| formula | space group | system | method | remark | result |
|---|---|---|---|---|---|
| CuBiO3 | Pnma | (100) surface, 13.2 Å film | HSE06 hybrid DFT | - | density of states within about 0.2 eV of the Fermi level 0.229 states/eV per atom |
| WSnS4 | Cm | sheet, 3 layers | DFT-LDA | - | density of states within about 0.2 eV of the Fermi level 0.342 states/eV per atom |
| Sr2NiGe (11-20) | R3m, no. 160 | 8.4 Å film | r2SCAN meta-GGA | - | density of states within about 0.2 eV of the Fermi level 0.839 states/eV per atom |
| CaLa2Ni2 (110) | Cmmm, no. 65 | 12.1 Å film | MS-PBEl | - | density of states within about 0.2 eV of the Fermi level 1.030 states/eV per atom |
| L21 HoCu2In | - | - | r2SCAN meta-GGA | - | density of states within about 0.2 eV of the Fermi level 2.038 states/eV per atom; mean Fermi velocity 1.458 10⁵ m/s; spin polarisation near the Fermi level -79.94 %; largest spin moment on one atom 3.598 μB |
| ZnInSn | F-43m | (110) surface, 18.6 Å film | HISS | - | density of states within about 0.2 eV of the Fermi level 0.394 states/eV per atom |
| SrPd2Si2 | - | (100) film, about 8 Å thick | HISS+SOC | - | density of states within about 0.2 eV of the Fermi level 0.443 states/eV per atom |
| Zr5Ru4Ni | P4/mmm | (110) surface, 4.5 Å film | HSE12s | doubtful | density of states within about 0.2 eV of the Fermi level 0.535 states/eV per atom |
| ScPt2In | - | (110) film, about 7 Å thick, with Sn for the outermost In | optB86b-vdW | doubtful | density of states within about 0.2 eV of the Fermi level 0.469 states/eV per atom |
| Mn3Fe4 | C2/m, no. 12 | - | DFT (PBEsol) | - | density of states within about 0.2 eV of the Fermi level 1.313 states/eV per atom; spin polarisation near the Fermi level 46.95 %; largest spin moment on one atom 2.084 μB |
| Ag8Sn3 (100) | C2/m, no. 12 | 4.5 Å film | r2SCAN meta-GGA | - | density of states within about 0.2 eV of the Fermi level 0.393 states/eV per atom |
| GaSnTe | R-3m | sheet, 2 layers | rVV10 | - | density of states within about 0.2 eV of the Fermi level 0.147 states/eV per atom |
| Cr3Pd2 | I4/mmm | (110) surface, 3.9 Å film | DFT-LDA | - | density of states within about 0.2 eV of the Fermi level 1.185 states/eV per atom |
| TaIr4Al5 | P4/mmm, no. 123 | - | r2SCAN+SOC | - | density of states within about 0.2 eV of the Fermi level 0.220 states/eV per atom |
| Ta2BSe2 | R-3m, no. 166 | 2D form, 1 layer | DFT-LDA | - | density of states within about 0.2 eV of the Fermi level 0.365 states/eV per atom |
| VSe2 | R3m | sheet, 2 layers | LDA+SOC | - | density of states within about 0.2 eV of the Fermi level 0.610 states/eV per atom; largest spin moment on one atom 0.758 μB; largest orbital moment on one atom, in size 0.013 μB |
| Pt3Te8 | R-3 | (0001) surface, 3.6 Å film | rVV10 | doubtful | density of states within about 0.2 eV of the Fermi level 0.429 states/eV per atom |
| Zr3Co2Cu (110) | P4/mmm, no. 123 | 9.0 Å film | r2SCAN meta-GGA | - | density of states within about 0.2 eV of the Fermi level 0.953 states/eV per atom |
| FePt8 (110) | I4/mmm, no. 139 | 11.7 Å film | r2SCAN meta-GGA | - | density of states within about 0.2 eV of the Fermi level 0.926 states/eV per atom; spin polarisation near the Fermi level -2.00 %; largest spin moment on one atom 3.590 μB |
| Pd5S2 (001) | C2/c, no. 15 | 5.3 Å film | DFT (PBEsol) | - | density of states within about 0.2 eV of the Fermi level 0.618 states/eV per atom |
| Au9Sn | C2/m | (100) surface, 18.6 Å film | r2SCAN meta-GGA | - | density of states within about 0.2 eV of the Fermi level 0.297 states/eV per atom |
| TiCo2Al2 | R3m | (11-20) surface, 6.9 Å film | DFT (PBEsol) | doubtful: the cells may differ in a second way, such as a distortion that only some of them made, so their differences needn't come from the stated change | density of states within about 0.2 eV of the Fermi level 1.005 states/eV per atom; spin polarisation near the Fermi level -17.99 %; largest spin moment on one atom 1.158 μB |
| Y3NiIn5 | - | (10-10) film, about 13 Å thick (on the ordered crystal's own axes), with Cd for the outermost In | DFT-LDA | - | density of states within about 0.2 eV of the Fermi level 0.646 states/eV per atom |
| Ti4RuPd | P4/mmm | (101) surface, 5.8 Å film | WC | - | density of states within about 0.2 eV of the Fermi level 1.162 states/eV per atom |